Computed values

TiGeO4 in I-4m2 by SG4 -> min. optical phonon freq. at Γ (imag. as negative) 186.3 cm^-1, relative permittivity εr (electronic contribution, averaged over directions) 5.312, n∞ (orientational average) 2.305, extraordinary minus ordinary refractive index 0.018
Sc2RuCu2 in I4/mmm by DFT-r2SCAN -> min. optical phonon freq. at Γ (imag. as negative) 121.8 cm^-1
Pd3In in Pm-3m, +0.75% biaxial strain in the (111) plane by MACE-MPA-0 (machine-learned potential) -> min. optical phonon freq. at Γ (imag. as negative) 97.88 cm^-1
PbRu2O6 in P-31m by GAM -> min. optical phonon freq. at Γ (imag. as negative) 58.50 cm^-1
MgCd3Se2Te2 in Cmm2 by DFT-PBEsol -> min. optical phonon freq. at Γ (imag. as negative) 35.71 cm^-1
WAl in P-6m2 by DFT-r2SCAN -> min. optical phonon freq. at Γ (imag. as negative) 181.9 cm^-1
HfTi2Pt4P4 in I-42m by DFT-PBEsol -> min. optical phonon freq. at Γ (imag. as negative) 83.60 cm^-1
PdNiGe in P4/nmm, +0.75% biaxial strain in the (110) plane by PET-OMAD-S (machine-learned potential) -> min. optical phonon freq. at Γ (imag. as negative) 84.29 cm^-1
YAgSSe in Cmm2, +2.25% uniaxial strain along [010], other dimensions held by r2SCAN+D3(BJ)-ATM -> min. optical phonon freq. at Γ (imag. as negative) 32.04 cm^-1
hexagonal close-packed Al by DFT-r2SCAN -> min. optical phonon freq. at Γ (imag. as negative) 162.6 cm^-1
TaRu5Al4 in P4/mmm by DFT-PBEsol -> min. optical phonon freq. at Γ (imag. as negative) 68.70 cm^-1
Ca2BiIO6 in R3 by DFT-PBEsol -> min. optical phonon freq. at Γ (imag. as negative) 108.5 cm^-1, relative permittivity εr (electronic contribution, averaged over directions) 5.809, n∞ (orientational average) 2.410
TiRu2RhAl2 in Cmmm, -1.2% uniaxial strain along [010] by DFT-HSE06 -> min. optical phonon freq. at Γ (imag. as negative) 145.8 cm^-1
Au4SnSiBi4 in Pm, -0.75% biaxial strain in the (001) plane by DFT-PBEsol -> min. optical phonon freq. at Γ (imag. as negative) 11.89 cm^-1
MnAgZnIn in P4mm, -2.25% uniaxial strain along [110], other dimensions held by DFT-HSE06 (remark: doubtful: it relaxed to a cell whose proportions differ from the given one's by over 8%) -> min. optical phonon freq. at Γ (imag. as negative) 69.38 cm^-1
Eu4SSe2Te in Cmmm by DFT-r2SCAN -> min. optical phonon freq. at Γ (imag. as negative) 59.15 cm^-1